Simulation summary

compound & symmetry & theory & compression modulus [GPa] \\
\hline
Lu$_4$AlN$_3$ & P6$_3$/mmc & r²SCAN & 134 \\
GePN$_3$ & P2$_1$ & r²SCAN+rVV10 & 118 \\
Cd$_2$Si$_2$As$_3$P & C2 & r²SCAN+D4 & 74 \\
NiIrP & F$\bar{4}$3m & r²SCAN & 251 \\